Crystal	Space group	Functional	G_H [GPa]	VRH-averaged elastic modulus E [GPa]	Poisson's ratio (Voigt–Reuss–Hill average)	Longitudinal sound velocity v_l (polycrystalline) [km/s]	S-wave velocity of the polycrystalline material [km/s]	θ_D from elastic constants [K]
Ag2CdSnSe2Te2	No. 42	PET-OMAD-S (machine-learned potential)	12.62	34.66	0.373	3.235	1.455	157.4